First-principles data

Calculations on a (311) slab of magnesium silicide Mg$_2$Si in Fm$\bar{3}$m, no. 225 (17.2 Å film) with N12 yield a WF of 3.62 eV.
Calculations on the Pb$_{Ca}$ defect (site 1 of 3) in calcium yttrium sulfide Ca$_5$Y$_3$S$_8$ in R$\bar{3}$m, no. 166 (1 in 10) with DFT (PBEsol) yield a substitution energy of 3.94 eV.
Calculations on the (110) surface of TiIrZn2 in F-43m (8.6 Å film) with DFT (PBEsol) (remark: doubtful: the cells may differ in a second way, such as a distortion that only some of them made, so their differences needn't come from the stated change) yield a WF of 4.39 eV.
With optB88-vdW, we obtain for CaFePN in P4/nmm a D(E) averaged from about 0.4 eV below to about 0.4 eV above E$_F$ of 0.371 states/eV per atom.
Calculations on a (100) slab of Ta-Nb-Ru compound TaNb$_6$Ru$_7$ in C2/m, no. 12 (9.2 Å film) with r2SCAN meta-GGA yield a D(E) averaged from about 0.2 eV below to about 0.2 eV above E$_F$ of 0.751 states/eV per atom.
With r2SCAN meta-GGA, we obtain for the Sb$_{Te}$ defect in Au1 Ba2 F2 Te2 in P$\bar{4}$m2, no. 115 (1 in 8) a substitution energy of 0.99 eV.
With DFT (PBEsol), we obtain for Au2HgSiSSe3 in Cm an average distance from Se to its 4 nearest neighbors of 2.610 Å.
With r2SCAN meta-GGA, we obtain for MgCo2As2 in Fmmm (remark: doubtful) a mean atomic volume of 15.0 A^3/atom.
Calculations on the (11-20) surface of CoCu in R-3m (7.4 Å film) with r2SCAN meta-GGA yield a net magnetization of 0.94 μ_B/atom.
With DFT (PBEsol), we obtain for the neutral Va$_{Mo}$ defect in strontium molybdenum fluoride SrMoF$_6$ in Fm$\bar{3}$m, no. 225 (32-atom cell) a spin polarisation of the electronic states near the Fermi level of 96.39 %, a total magnetic moment per cell of 2 Bohr magnetons and a maximum atom-resolved spin moment of 0.735 Bohr magnetons.
With HSE06 hybrid DFT, we obtain for a film with its surfaces parallel to the (0001) planes of Ni-Sn compound Ni$_2$Sn$_3$ (about 12 Å thick, with In for the outermost Sn) (remark: doubtful) a D(E) averaged from about 0.2 eV below to about 0.2 eV above E$_F$ of 0.360 states/eV per atom.
Calculations on the (010) surface of BaSI in C2/m (9.5 Å film) with WC yield a VBM depth below vacuum of 4.23 eV.
With SCAN+rVV10, we obtain for a (110) slab of rhodium aluminum germanide RhAl$_4$Ge in I4$_1$/amd, no. 141 (8.4 Å film) (remark: doubtful: it includes the strain energy of another functional's geometry) a surface energy of 1.45 J m-2.
Calculations on the magnesium manganese sulfide Mg$_5$MnS$_6$ in C2/m, no. 12 with HSE12 yield a theoretical largest energy gap near the Fermi level of 3.437 eV, a theoretical ε(lowest unoccupied) − ε(highest occupied) of 3.437 eV and a maximum atom-resolved spin moment of 4.602 Bohr magnetons.
Calculations on the (101) surface of YScAs in P4/nmm (3.6 Å film) with r2SCAN meta-GGA yield a surface energy of 1.17 J m-2.
With PET-OMAD-S (machine-learned potential), we obtain for the calcium gallium nitride Ca$_4$Ga$_2$N in I4$_1$/amd, no. 141 an elastic stiffness coefficient c$_{44}$ of 35.47 GPa, a Hill-averaged Poisson ratio of 0.202, an aggregate compressional wave velocity V$_P$ of 5.272 km/s, a S-wave velocity of the polycrystalline material of 3.222 km/s and an elastic Debye temperature θ$_D$ of 375.8 K.
With r2SCAN+D3(BJ), we obtain for the tin platinum sulfide Sn$_2$PtS$_6$ in C2/m, no. 12 a ΔE$_f$ of -0.59 eV atom⁻¹.
Calculations on Mn substituting for Cu in Au2CuSn3 in P21/m (1 in 4) with DFT (PBEsol) yield a D(E) averaged from about 0.4 eV below to about 0.4 eV above E$_F$ of 0.405 states/eV per atom, a spin polarisation of the electronic states near the Fermi level of -11.26 %, a total magnetic moment per cell of 2.712 Bohr magnetons and a maximum atom-resolved spin moment of 2.842 Bohr magnetons.
Calculations on the C$_{N}$ defect (next to 3 W and 3 Y) in yttrium tungsten nitride YWN$_2$ in Pnma, no. 62 (1 in 16) with r2SCAN meta-GGA yield an a of 5.695 Å, a b-axis length of 3.209 Å, a lattice parameter c of 10.54 Å, a mean distance between the dopant and its 6 nearest neighbours of 2.310 Å and a lattice volume change on a per-atom basis of 0.530 %.
Calculations on the Sc-Au-Ga compound ScAuGa in P6$_3$/mmc, no. 194 with DFT (PBEsol) yield a ΔE$_f$ of -0.78 eV atom⁻¹.
With r2SCAN meta-GGA, we obtain for the (100) As1 Cr1 Te1 surface in Pca2$_1$, no. 29 (9.4 Å film) a maximum atom-resolved spin moment of 3.202 Bohr magnetons.
With AM05, we obtain for YbFe2 in P63/mmc (remark: 4f moments left out) a D(E) averaged from about 0.4 eV below to about 0.4 eV above E$_F$ of 1.233 states/eV per atom, a spin polarisation of the electronic states near the Fermi level of -28.67 % and a maximum atom-resolved spin moment of 1.775 Bohr magnetons.
Calculations on ordered GaTe$_{0.625}$Se$_{0.125}$S$_{0.25}$ in Pm, no. 6 with PET-OMAD-S+D3(BJ) (machine-learned potential) yield an incompressibility of 34 GPa.
With HSE06 hybrid DFT, we obtain for Sb3 Te4 in Cmmm, no. 65 a D(E) averaged from about 0.4 eV below to about 0.4 eV above E$_F$ of 0.328 states/eV per atom.
With DFT (PBEsol), we obtain for the Au$_{Pd}$ defect (site 2 of 4) in Pd-Cu-Bi compound Pd$_9$Cu$_2$Bi in P4/mmm, no. 123 (1 in 18) a D(E) averaged from about 0.4 eV below to about 0.4 eV above E$_F$ of 0.825 states/eV per atom.
With DFT (PBEsol), we obtain for Mg substituting for Zn (site 1 of 2) in Cd4Zn2STe5 in P1 (1 in 6) a substitution energy of -0.86 eV.
Calculations on a (100) slab of zirconium mercury sulfide ZrHgS$_2$ in C2/c, no. 15 (6.2 Å film) with rMGGAC yield an electron affinity χ of 4.41 eV.
With DFT-LDA, we obtain for YAgSSe in R-3m a frequency of the lowest Γ-point optical mode (negative values denote imaginary frequencies) of 53.99 cm-1.
Calculations on a (110) slab of Ti-Tc-Co-Sn compound TiTcCoSn in F$\bar{4}$3m, no. 216 (6.5 Å film) with AM05 yield a D(E) averaged from about 0.2 eV below to about 0.2 eV above E$_F$ of 1.024 states/eV per atom.
With r2SCAN+SOC, we obtain for CuHfP2 in P4/nmm a D(E) averaged from about 0.2 eV below to about 0.2 eV above E$_F$ of 0.285 states/eV per atom.
With HSE06 hybrid DFT, we obtain for a two-dimensional crystal of ordered PtS$_{1.5}$Se$_{0.5}$ an electron affinity χ of 4.35 eV.
With HSE06 hybrid DFT, we obtain for a (001) slab of niobium vanadium carbide Nb$_2$VC$_2$ in C2/m, no. 12 (11.0 Å film) a theoretical band-gap energy of 0.00 eV.